Computed values

formula  system  theory  remark  result  lab value
SrPd₂ (110)/Sr₂Ta₂O₇ (010) Schottky contact  -  r²SCAN+rVV10 with HSE06 band edges  this method failed a lab check: a barrier's change between two metals on one substrate  electron injection barrier 0.02 eV; hole injection barrier 4.34 eV  -
TiSb2 on Si(111)  -  r²SCAN with HSE06 band edges  this method failed its lab check  electron injection barrier 0.41 eV; hole injection barrier 0.71 eV  -
CuAl₂ (101)/MgO (100) Schottky contact  -  r²SCAN+rVV10 with HSE06 band edges  this method failed a lab check: a barrier's change between two metals on one substrate  electron injection barrier 2.65 eV; hole injection barrier 4.05 eV  -
Tc (101̄0)/monoclinic Al₂O₃ (100) Schottky contact  -  r²SCAN+rVV10 with HSE06 band edges  this method failed a lab check: a barrier's change between two metals on one substrate  electron injection barrier 2.39 eV; hole injection barrier 4.24 eV  -
NiGe(001) on Ge(001)  -  DFT-r2SCAN  an idealized interface; this method failed its lab check  n-type Schottky barrier height 0.38 eV; p-type Schottky barrier height -0.03 eV  -
I4/mcm Ni2B(101) on Cmc21 BaMgF4(010)  -  r²SCAN+rVV10 with HSE06 band edges  this method failed a lab check: a barrier's change between two metals on one substrate  electron injection barrier 3.25 eV; hole injection barrier 6.21 eV  -
TmTl (110)/CaF₂ (110) Schottky contact  -  r²SCAN+rVV10 with HSE06 band edges  this method failed a lab check: a barrier's change between two metals on one substrate; 4f levels left out  electron injection barrier 1.33 eV; hole injection barrier 8.16 eV  -
Ni₃Sn₄ (001)/rhombohedral CuAlO₂ (011̄2) Schottky contact  -  r²SCAN+rVV10 with HSE06 band edges  this method failed a lab check: a barrier's change between two metals on one substrate  electron injection barrier 1.21 eV; hole injection barrier 2.29 eV  -
Nb (110)/4H SiC (101̄0) Schottky contact  -  r²SCAN+rVV10 with HSE06 band edges  this method failed a lab check: a barrier's change between two metals on one substrate  electron injection barrier 1.63 eV; hole injection barrier 1.51 eV  -
Os (101̄0)/1L-GeSe contact  -  r²SCAN+rVV10 with HSE06 band edges  the sheet didn't stay whole; this method failed a lab check: a barrier's change between two contacts, against spectra  electron injection barrier 0.966 eV; hole injection barrier 0.904 eV  -
Sc₅Si₃/Si (110) interface, with Li segregation  -  r²SCAN with HSE06 band edges  this method failed its lab check  electron injection barrier 0.59 eV; hole injection barrier 0.53 eV  -
AuSn/GaP (001) interface  -  r²SCAN with HSE06 band edges  this method failed its lab check  electron injection barrier 1.18 eV; hole injection barrier 1.05 eV  -
gallium replacing silicon at the interface between Sc₃Si₅(112̄0) and Si(001)  incorporated dose: 1.12x10^14 at/cm2  DFT-HSE06  a lone dopant may differ; an idealized interface; the same calculation in r2SCAN failed its lab check  n-type Schottky barrier height 0.30 eV; p-type Schottky barrier height 0.85 eV  -
interface between Au (001) and SiC (101̄0) (4H structure)  -  r²SCAN+rVV10 with HSE06 band edges  -  electron injection barrier 1.77 eV  Au on SiC (4H): Schottky barrier for electrons 1.8 eV
CuGa₂/4H-SiC (0001̄) interface  -  r²SCAN with HSE06 band edges  this method failed its lab check  electron injection barrier 1.98 eV; hole injection barrier 1.16 eV  -
Cr/ZnSe (001) interface  -  r²SCAN with HSE06 band edges  this method failed a lab check: a barrier's change between two contacts on one III–V crystal; this method failed a lab check: a barrier's change between two nitrides or other such compounds on Si or Ge  electron injection barrier 1.45 eV; hole injection barrier 0.84 eV  Cr on ZnSe: Schottky barrier for electrons 1.26 eV (Cr/Au contact, vapour-phase-grown ZnSe)
RhPb/diamond (111) interface  -  r²SCAN with HSE06 band edges  this method failed its lab check  electron injection barrier 4.04 eV; hole injection barrier 1.26 eV  -
Co₂B/β-Ga₂O₃ (100) interface  -  r²SCAN with HSE06 band edges  this method failed its lab check  electron injection barrier 0.47 eV; hole injection barrier 3.72 eV  -
TiNi on β-Ga2O3(010)  -  r²SCAN with HSE06 band edges  this method failed its lab check  electron injection barrier 0.16 eV; hole injection barrier 4.02 eV  -
NbO/InGaAs₂ (110) interface  -  r²SCAN with HSE06 band edges  this method failed its lab check  electron injection barrier -0.28 eV; hole injection barrier 0.80 eV  -
Cr (100)/LiO (101̄0) Schottky contact  -  r²SCAN+rVV10 with HSE06 band edges  this method failed a lab check: a barrier's change between two metals on one substrate  electron injection barrier 2.66 eV; hole injection barrier 1.70 eV  -
Re/O-terminated diamond (111) interface  -  r²SCAN with HSE06 band edges  this method failed its lab check  electron injection barrier 3.22 eV; hole injection barrier 2.07 eV  -
TaB₂ (101̄2)/ZnF₂ (100) Schottky contact  -  r²SCAN+rVV10 with HSE06 band edges  this method failed a lab check: a barrier's change between two metals on one substrate  electron injection barrier 0.96 eV; hole injection barrier 5.19 eV  -
LaCd (110)/tetragonal PbTiO₃ (100) Schottky contact  -  r²SCAN+rVV10 with HSE06 band edges  this method failed a lab check: a barrier's change between two metals on one substrate  electron injection barrier 0.19 eV; hole injection barrier 2.67 eV  -